DFT results

We ran r2SCAN on SrCaLaBiO₆ (P-4n2) (remark: has imaginary modes) and found that its frequency of the most unstable phonon mode is -173 cm-1, its max. phonon frequency is 711 cm-1 and its highest zone-center longitudinal optical phonon frequency is 711 cm-1.
We ran r2SCAN on YAP (YAlO₃) (at 600 K) and found that its median mean free path of heat-carrying phonons is 27 nm, its median speed of heat-carrying phonons is 4.2 km/s and its median lifetime of the phonons responsible for heat conduction is 5.3 ps.
We ran r2SCAN on Cu₆ZnGe (P-6m2) and found that its superconducting critical temperature T_c at μ* = 0.10 is 0.00 K and its superconducting critical temperature T_c at μ* = 0.16 is 0.00 K.
We ran r2SCAN on CaAuAs (P63/mmc) and found that its enthalpy of formation is -0.99 eV per atom.